DFT results

DD-PBE0 on HSE06 geometries run on theta-Al2O3, oxygen divacancy (V_O–V_O), charge +1, spin 1/2, on the O site with 3 Al at a mean 1.83 Å and the O site with 3 Al at a mean 1.79 Å, about C1 symmetry, nucleus: Al with 5 O at 1.83 to 1.96 Å, 3.23 Å from the atom with the most spin (remark: this charge is never the stable one; the isotropic part lacks core polarization) finished: isotropic component of the aluminum-27 hyperfine interaction = 30.1 MHz, b(²⁷Al) = (A_∥ − A_iso)/2 = 3.32 MHz
HSE06 run on AlN, N-B pair (N_i–B_Al), charge 0, spin 1/2, about Cs symmetry, nucleus: Al with 5 N at 1.92 to 2.07 Å, 2.07 Å from the atom with the most spin (remark: the isotropic part lacks core polarization) finished: isotropic component of the aluminum-27 hyperfine interaction = -10.2 MHz, b(²⁷Al) = (A_∥ − A_iso)/2 = 0.54 MHz